DFT results

## trigonal NbO6SnTi (space group P-31c)
r²SCAN+U results
u_rms,∥c(Ti, 298 K): 0.076 Å
root mean square atomic displacement (Ti, ⊥ c, 298 K): 0.064 Å
u_rms,∥c(Sn, 298 K): 0.059 Å
root mean square atomic displacement (Sn, ⊥ c, 298 K): 0.062 Å
u_rms,∥c(Nb, 298 K): 0.071 Å
root mean square atomic displacement (Nb, ⊥ c, 298 K): 0.059 Å

## orthorhombic BaFe2NdO5 (space group Pmma)
r²SCAN+U results
spontaneous electric polarisation (Ps): 0.0 μC/cm2

## monoclinic KLiO5Si2 (space group P21)
DFT-r2SCAN results
ν of the strongest IR band: 956 cm⁻¹
infrared intensity IIR of the strongest IR-active phonon: 836 km/mol
total IR intensity: 5355 km/mol
max. polar LO freq.: 1170 cm⁻¹

## orthorhombic AgLaSi3Sr (space group Fmmm)
DFT-r2SCAN results
superconducting pairing gap: 0.36 meV
spread in the pairing gap Δ: 52 %
London penetration length: 86 nm
superconducting coherence length: 150 nm
γ (with electron-phonon mass enhancement): 11 mJ/(K² mol of formula units)
spin-summed density of states at the Fermi energy: 0.48 per eV per atom

## L12 AlCu3, calculated at 300 K
DFT-r2SCAN results
cutoff frequency for 50% of the phonon heat transport: 93 cm⁻¹
cutoff frequency for 90% of the phonon heat transport: 162 cm⁻¹

## monoclinic BaO8PtS2 (space group C2/m)
DFT-r2SCAN results
mean on-site interatomic force constant (IFC) for Ba: 81 N/m
mean on-site interatomic force constant (IFC) for Pt: 398 N/m
mean on-site interatomic force constant (IFC) for S: 1204 N/m
mean on-site interatomic force constant (IFC) for O: 368 N/m

## CuC2O2N2H10Cl2 (space group P-1)
r²SCAN+rVV10 and HSE06 results
ion-clamped dielectric constant: 2.86
ε_ionic: 1.99
optical refractive index: 1.69
linear birefringence: 0.114
sub-gap reflectivity R: 0.066
electronic polarizability volume: 15.9 Å³ per formula unit

## rhombohedral CdS (space group R3m), calculated at 300 K
r²SCAN+rVV10 results
phonon frequency below which 50% of the heat is carried for a grain size of 100 nm: 50 cm⁻¹
phonon frequency below which 90% of the heat is carried for a grain size of 100 nm: 112 cm⁻¹